First-principles data

MS-PBEl run on ZrRuIn [Cmcm, #63] finished: calculated E_gap = 0.00 eV
hybrid DFT (HSE06) run on CrAs2(010) [Cmc21, #36], slab thickness = 11.3 Å finished: calculated E_gap = 0.00 eV
HSEsol run on hcp Al [P63/mmc], (10-11) surface, 19.6 Å film finished: calculated E_gap = 0.00 eV [measured: bulk Al (Fm-3m): band gap 0 eV (a metal, no gap)]
hybrid DFT (HSE06) run on CsHgFCl2(010) [P21/m, #11], slab thickness = 11.2 Å finished: calculated E_gap = 4.08 eV
hybrid DFT (HSE06) run on Au2Cu3(0001) [R-3m, #166], slab thickness = 10.7 Å finished: calculated E_gap = 0.00 eV
rev-vdW-DF2+SOC run on Ti2MnFe(110) [Fm-3m, #225], slab thickness = 4.1 Å (remark: doubtful) finished: calculated E_gap = 0.00 eV
HISS run on NbMnCoGa(110) [F-43m, #216], slab thickness = 4.2 Å (remark: doubtful) finished: calculated E_gap = 0.22 eV
EV93 run on CsAuTe(001) [Pmma, #51], slab thickness = 14.5 Å finished: calculated E_gap = 1.62 eV
HSE06+D3 run on ordered MoS1.5Te0.5 [C2/m, #12], atomically thin sheet, 2-layer stack finished: calculated E_gap = 1.77 eV
GAM run on PuSi(001) [Pnma, #62], slab thickness = 5.6 Å finished: calculated E_gap = 0.00 eV
hybrid DFT (HSE06) run on CoPd2(001) [I4/mmm, #139], slab thickness = 22.2 Å finished: calculated E_gap = 0.00 eV
DFT (PBEsol) run on BaCu2Si [Pmmn] finished: calculated E_gap = 0.00 eV